* trigonal CsMn2SnBr8 (P-3): r2SCAN+U+rVV10 average Bader charge of Cs 0.87 e, average Bader charge of Mn 1.30 e, average Bader charge of Sn 1.43 e, average Bader charge of Br -0.61 e
* La8Pd4O21 (P63cm): DFT-r2SCAN average Bader charge of La 2.17 e, average Bader charge of Pd 1.49 e, average Bader charge of O -1.11 e
* C18H17BrN2O2 (P21): r2SCAN+rVV10 average Bader charge of C 0.18 e, average Bader charge of H 0.12 e, average Bader charge of O -1.23 e, average Bader charge of N -1.33 e, average Bader charge of Br -0.12 e
* hexagonal ThFe5 (P6/mmm): DFT-r2SCAN average Bader charge of Th 1.51 e, average Bader charge of Fe -0.30 e
* tetragonal La2RuRhB2N2 (P-4m2): DFT-r2SCAN average Bader charge of La 1.77 e, average Bader charge of Ru -0.35 e, average Bader charge of Rh -0.53 e, average Bader charge of B 0.68 e, average Bader charge of N -2.01 e
* C13H24OS2 (P21): r2SCAN+rVV10 average Bader charge of C -0.02 e, average Bader charge of H 0.02 e, average Bader charge of O -1.33 e, average Bader charge of S 0.60 e
* monoclinic Pa8TiS17 (C2/m): DFT-r2SCAN average Bader charge of Pa 2.22 e, average Bader charge of Ti 1.69 e, average Bader charge of S -1.14 e
* orthorhombic Mg14NiZn (Amm2): DFT-r2SCAN average Bader charge of Ni -3.78 e, average Bader charge of Zn -2.75 e
* monoclinic C20H18 (C2): r2SCAN+rVV10 average Bader charge of C -0.03 e, average Bader charge of H 0.03 e
* hexagonal SnP3O9 (P-6c2): DFT-r2SCAN average Bader charge of Sn 2.24 e, average Bader charge of P 3.87 e, average Bader charge of O -1.54 e
* rhombohedral Na3Bi3PaSe8 (R-3m): r2SCAN+rVV10 average Bader charge of Na 0.86 e, average Bader charge of Bi 1.20 e, average Bader charge of Pa 2.08 e, average Bader charge of Se -1.03 e
* orthorhombic Cr2FeRhN (Pmm2): DFT-r2SCAN average Bader charge of Cr 1.00 e, average Bader charge of Fe 0.74 e, average Bader charge of Rh -1.11 e, average Bader charge of N -1.63 e
* triclinic C15H17ClN2 (P-1): r2SCAN+rVV10 average Bader charge of C 0.14 e, average Bader charge of H 0.04 e, average Bader charge of N -1.25 e, average Bader charge of Cl -0.32 e
* LaMnGaO5 (Pbam): r2SCAN+U average Bader charge of La 2.20 e, average Bader charge of Mn 2.01 e, average Bader charge of Ga 1.97 e, average Bader charge of O -1.24 e
* Ti2GaN MAX phase: DFT-r2SCAN average Bader charge of Ti 1.45 e, average Bader charge of Ga -1.00 e, average Bader charge of N -1.90 e
* hexagonal RaCaAs2 (P-6m2): r2SCAN+rVV10 average Bader charge of Ra 1.34 e, average Bader charge of Ca 1.42 e, average Bader charge of As -1.38 e